Crystal & Space group & Functional & Bulk elastic modulus [GPa] \\
\hline
La2InGa3Al4 & Amm2 & MACE-MPA-0 (machine-learned potential) & 68 \\
CaAlGaTe4 & Ama2 & PBEsol & 30 \\
Ca2LaLu & P4mm & HSE06 & 23 \\
ZrTiSe2Te2 & P3m1 & rVV10 & 32 \\
MgIr2Sn2 & P-3m1 & PBEsol & 139 \\
VCuZn6 & P4/mmm & HSE06 & 105 \\
CsB2NbO6 & R-3m & PBEsol & 60 \\
MgIn2P2 & P63/mmc & PBEsol & 62 \\
CsRbSr2P2 & P4mm & PET-MAD-S 1.6 (machine-learned potential) & 20 \\
ScNb2Mo & Immm & PBEsol & 142 \\
Pt4Pb & I4/m & PBEsol & 209 \\
Cu2ZnSiSe2Te2 & Fmm2 & PBEsol & 65 \\